{"compound": "gas-phase dissociative ionization e⁻ + IrCp(NCMe) → Ir(NCMe)⁺ + Cp + 2 e⁻", "system": "NCMe: acetonitrile", "method": "ωB97M-V//ωB97X-D3(BJ)", "remark": "not checked against measurements", "0 K thermochemical threshold energy [eV]": 10.14}
{"compound": "gaseous GaH2Me", "system": "name: dihydrido(methyl)gallium", "method": "binary-encounter-Bethe (BEB) theory on Hartree-Fock orbitals with an ωB97M-V threshold", "remark": "not checked against measurements", "σ_ion (total, electron impact, 100 eV) [Å²]": 6.70, "σ_ion (total, electron impact, 200 eV) [Å²]": 5.35, "σ_ion (total, electron impact, 500 eV) [Å²]": 3.28, "σ_ion (total, electron impact, 1000 eV) [Å²]": 2.06}
{"compound": "OH-covered monoclinic HfO2(-111) (2.3 terminal OH nm⁻², 2.3 bridging OH nm⁻²)", "system": "band of the antisymmetric Hf-O stretch of O bonded to two Hf (mixed with the skeletal bend at Hf bonded to seven O; one mode per cell) at the reacting site after the step O-H* + Hf(OMe)4 → O-Hf(OMe)3* + MeOH, supercell cross-section 1.3 nm²", "method": "PBEsol", "remark": "such values missed their lab check in r2SCAN+rVV10; the product may have lower forms", "band position (harmonic approximation) [cm⁻¹]": 690}
{"compound": "w-ZnO:Be with Be at 25% of cation sites", "system": "(0001) epitaxial film, +2% biaxial strain, alloy modeled by one Zn36Be12O48 SQS", "method": "r2SCAN", "remark": "the same calculation in r2SCAN+rVV10 missed its lab check", "ε∞ perpendicular to c": 3.88, "optical dielectric constant along the c-axis": 3.91}
{"compound": "gaseous 2-C4F8", "system": "name: (E)-octafluoro-2-butene", "method": "ωB97M-V//ωB97X-D3(BJ)", "energy of the optimised cation relative to the vertically ionised molecule [eV]": -0.67}
{"compound": "amorphous InGaZnO4 surface bearing 6.9 OH groups per nm²", "system": "reaction O-H* + ZnEt2 → O-ZnEt* + C2H6 (first ligand exchange), periodic surface cell, 1.16 nm²", "method": "r2SCAN+rVV10", "remark": "one patch of a glass that a learned potential made", "d(Zn-O) of the new bond, product [angstrom]": 1.85}
{"compound": "clean InP(001)-(2×4) with surface heterodimers", "system": "reaction GaCH3(g) → GaCH3* (adsorption of a growth species), periodic surface cell, 2.77 nm²", "method": "rev-vdW-DF2//r2SCAN+rVV10", "remark": "not checked against measurements; a bond of the slab itself opens", "Ead (< 0 for a bound adsorbate) [eV]": -1.48}
{"compound": "Cr single atom on freestanding 1H-MoS2 (monolayer) with a 21.8° tilt grain boundary of 5-7 dislocation cores and Mo-Mo bonds", "method": "r2SCAN+rVV10", "remark": "not checked against measurements; assumes that the spin changes freely; leaving the opening costs more", "through-plane migration barrier across the sheet from the landing site [eV]": 0.93}
{"compound": "bare α-quartz SiO2(0001), closed by siloxane bridges", "system": "reaction BCl3 → BCl2* + Cl* (dissociative adsorption), 1.44 nm² cell", "method": "r2SCAN+rVV10", "remark": "one edge is a state of the slab's back", "E_HOMO (slab, vs. vacuum, before reaction) [eV]": -8.78, "slab ε_LUMO referenced to the vacuum level (before reaction) [eV]": -2.26}
{"compound": "neutral Mn atom interacting with a neutral Co atom in vacuum", "system": "lowest state identified, spin-unrestricted SCF", "method": "scalar-relativistic r2SCAN", "2M_S at R = 1.2 Å": 2, "2M_S at R = 1.3 Å": 2, "2M_S at R = 1.4 Å": 4, "2M_S at R = 1.5 Å": 4, "2M_S at R = 1.6 Å": 4, "2M_S at R = 1.8 Å": 6}
{"compound": "near-interfacial V_O in an amorphous Al2O3/In3GaZn2O8 bilayer, both layers amorphous", "system": "at a depth of 0.4 Å in amorphous Al2O3 from interface 2, with 2 Al and 2 Zn nearest neighbors", "method": "HSE06", "remark": "one site in one model; a lower structure may be missing; this method missed its lab check", "effective U for charge state +1 [eV]": -2.22}
{"compound": "Ge", "space_group": "P63/mmc", "system": "slip by 1/3[-12-10] on (10-10), between atomic planes 2.31 Å apart", "method": "HSE06 on r2SCAN geometries", "remark": "not checked against measurements; the cell has little or no gap", "unstable stacking fault energy γ_usf with relaxation only normal to the slip plane [mJ/m²]": 1581}
{"compound": "wolfram", "space_group": "Im-3m", "system": "Li_{W}", "method": "PBEsol on r2SCAN geometries", "remark": "not checked against measurements", "solution energy of Li relative to bulk Li [eV]": 1.42}
{"compound": "CH2CNH surface species on a RuAl(100) slab with aluminum termination", "method": "RPBE//rev-vdW-DF2", "remark": "the same calculation in rev-vdW-DF2 missed its lab check on binding energies", "Gibbs adsorption energy within the harmonic approximation at 200 °C and 10 Pa [eV]": -0.35, "Gibbs adsorption energy within the harmonic approximation at 300 °C and 10 Pa [eV]": -0.06, "Gibbs adsorption energy within the harmonic approximation at 400 °C and 10 Pa [eV]": 0.22}
{"compound": "V_O–H complex near the a-HfO2/a-In3GaZn2O8 interface", "system": "z = 0.5 Å into amorphous In3GaZn2O8, with z = 0 at interface 2", "method": "TASK", "remark": "one site in one model; the glass itself may hold the carrier; the passivant doesn't stay bonded at the defect; includes a wider rearrangement of the stack; the same calculation in HSE06 missed its lab check", "Fermi level above the amorphous In3GaZn2O8 VBM at which charge states +3 and +1 have equal formation energy [eV]": 2.04}
{"compound": "amorphous In-Ga-Zn oxide (In:Ga:Zn = 2:1:1)", "system": "O atom (neighbours Zn at 1.90 Å (which has 4 O), Zn at 1.96 Å (4 O), In at 2.15 Å (5 O), In at 2.51 Å (6 O); 2.7 Å from the defect) at an O vacancy holding one H (charge +1; as H on metal; the missing O was bonded to 3 In and 1 Zn; nearest metals In at 1.9 Å, In at 2.5 Å, Zn at 2.6 Å, In at 2.7 Å and In at 3.3 Å)", "method": "r2SCAN", "remark": "not checked against measurements; a learned potential made the glass; includes a lasting rearrangement of the glass; without the cell's charged background, about 0.2 eV higher per unit of positive charge; with the core hole its sign may differ", "O 1s BE shift (initial state only) vs. mean O BE of the defect-free film [eV]": 0.24, "initial-state O 1s core-level shift (CLS) from the same atom's binding energy in the pristine structure [eV]": 0.73}
{"compound": "Cd solute atom in the Σ9 (221)/[1-10] symmetric tilt GB of face-centred cubic Al", "system": "one solute per 0.96 nm² of boundary area", "method": "RPBE", "remark": "the same calculation in r2SCAN missed its lab check", "solute segregation energy to the lowest-energy site from a substitutional site in bulk Al (negative if bound) [eV]": -0.27}
{"compound": "gaseous NiBr2", "method": "PBE0-D3(BJ)", "permanent dipole moment [D]": 0.00, "HOMO level [eV]": -8.67, "calculated ΔE_HOMO-LUMO [eV]": 4.19, "E_ZPE [kJ/mol]": 4.6, "standard entropy S° at 298 K [J/(mol K)]": 305, "harmonic frequency of the strongest IR band [cm⁻¹]": 418}
{"compound": "zircon-type hafnium(IV) silicate", "system": "Bi_{Hf}", "method": "HSE06", "remark": "spin-orbit coupling matters here, and is left out; a charge may not be stable; the host's gap may be too narrow; this method missed its lab check", "trap level Et − Ev (+/0) [eV]": 1.88, "trap depth Ec − Et (+/0) [eV]": 5.33, "trap level Et − Ev (0/-) [eV]": 2.07, "trap depth Ec − Et (0/-) [eV]": 5.15}
{"compound": "third transition state of HF2⁻ attack on the silicon nitride model cluster Si(NH2)(OH)2-N(SiH3)2 in aqueous solution (Si–N cleavage pathway)", "system": "3 further explicit waters, etchant at 1 mol/L, associative path; at this point: H transfer", "method": "B3LYP-D4/C-PCM", "length of the Si–N bond to the leaving group [angstrom]": 1.999, "magnitude of the unstable-mode frequency [cm⁻¹]": 782}
{"compound": "cubic rocksalt (B1) AlN with 25% scandium substitution on the cation sublattice", "system": "fully relaxed Al36Sc12N48 supercell, one special quasi-random structure", "method": "LDA", "remark": "the same calculation in r2SCAN+rVV10 missed its lab check", "energy referenced to the wurtzite polymorph [meV per formula unit]": 53.4}
{"compound": "diamond cubic Si", "space_group": "Fd-3m", "system": "interstitial F, charge -1, atom: F with 10 Si at 2.31 to 2.77 Å, part of the defect", "method": "HSE06 ΔSCF on r2SCAN geometries", "remark": "such values missed their lab check, which had only other elements; one k-point can split like atoms by about 0.3 eV", "F 1s core-level binding energy shift relative to interstitial F in charge state +1 [eV]": -5.57}
{"compound": "amorphous In-Zn-O with In:Zn = 1:5", "system": "O atom (neighbours Zn at 1.97 Å (which has 4 O), Zn at 1.98 Å (5 O), Zn at 2.07 Å (4 O), In at 2.16 Å (5 O); 2.86 Å from the defect) at an O vacancy (charge +2; the missing O was bonded to 2 In and 2 Zn; nearest metals In at 1.8 Å, Zn at 2.2 Å, Zn at 2.5 Å, In at 2.9 Å and Zn at 3.2 Å)", "method": "r2SCAN", "remark": "such values missed their lab check; a learned potential made the glass", "oxygen-17 quadrupolar coupling C_Q [MHz]": -3.49, "EFG tensor asymmetry": 0.33}
{"compound": "gas-phase dissociative ionization e⁻ + GaMe(OH)2 → GaMe(OH)⁺ + OH + 2 e⁻", "method": "r2SCAN-D4//ωB97X-D3(BJ)", "remark": "not checked against measurements", "0 K thermochemical threshold energy [eV]": 11.15}
{"compound": "gas-phase electron-impact dissociative ionization e + IrCl(OH) → IrCl⁺ + OH + 2e", "method": "CCSD(T)//ωB97X-D3(BJ)", "remark": "not checked against measurements", "0 K thermochemical threshold energy [eV]": 12.89}
{"compound": "gas-phase reaction ZrF4 + HCOOH → Zr(HCOO)F3 + HF", "method": "PW6B95-D3(BJ)//ωB97X-D3(BJ)", "remark": "the same calculation in ωB97M-V missed its lab check on activation energies; the saddle lies below the separated products", "ΔH‡ (298 K, singlet path, vs. separated reactants) [kJ/mol]": -7.7}
{"compound": "one In atom on free-standing pristine monolayer GaSe", "system": "where it lands, in a periodic sheet of 64 atoms", "method": "r2SCAN+rVV10", "HOMO energy referenced to vacuum at the atom-bearing face [eV]": -3.68, "E_LUMO − E_vac (atom side) [eV]": -3.32}
{"compound": "monoclinic (P21/c) Hf0.5Zr0.5O2 with Fe on 6.25% of the cation sites and compensating vacancies on 1.56% of the O sites", "system": "stress-free, one quasi-random Hf15Zr15Fe2O63 cell", "method": "PBEsol", "remark": "not checked against measurements", "smallest pseudocubic lattice constant [angstrom]": 5.112, "pseudocubic lattice parameter bpc, with apc ≤ bpc ≤ cpc [angstrom]": 5.171, "longest pseudocubic lattice constant [angstrom]": 5.283}
{"compound": "amorphous mixed oxide of indium, gallium and zinc in the atomic proportions 2:3:1", "system": "Ga atom (bonded to 4 O at 1.83 to 1.86 Å) (the lower in coupling of 2 such), non-defective cell, melt-quench realization 1", "method": "LAK on r2SCAN geometries", "remark": "such values missed their lab check; a learned potential made the glass", "⁷¹Ga quadrupolar coupling constant C_Q [MHz]": -17.1}
{"compound": "monoclinic gallium sesquioxide", "system": "Vac_{O}-Vac_{Ga} associate, charge state -1, at the Ga site (4 O neighbors at 1.84–1.87 Å), the Ga site (4 O at 1.84–1.87 Å), the O site (3 Ga at 1.84–1.94 Å) and the Ga site (4 O at 1.84–1.87 Å)", "method": "r2SCAN", "Bader charge of one O atom 3.4 Å from the defect center [e]": -1.28, "average net Bader charge of 2 oxygen atoms at a distance of 3.9 Å from the defect centre [e]": -1.29, "Bader charge of one O atom 5.6 Å from the defect center [e]": -1.26, "average net Bader charge of 2 gallium atoms at a distance of 5.6 Å from the defect centre [e]": 1.94, "Bader charge of one O atom 6.5 Å from the defect center [e]": -1.30}
{"compound": "gas-phase dissociative ionization e⁻ + CH2tBu → Me2C=CH2⁺ + CH3 + 2 e⁻", "system": "parent molecule: neopentyl radical", "method": "ωB97M-V//ωB97X-D3(BJ)", "remark": "not checked against measurements", "0 K thermochemical threshold energy [eV]": 9.75}
{"compound": "θ-CuAl2 with Mn substituted on Al sites at the (112)[1-10] symmetric tilt grain boundary", "system": "one solute per 0.83 nm² of boundary area", "method": "r2SCAN", "remark": "not checked against measurements", "energy change on moving the solute from a substitutional site in bulk CuAl2 to the most stable segregation site [eV]": -0.46}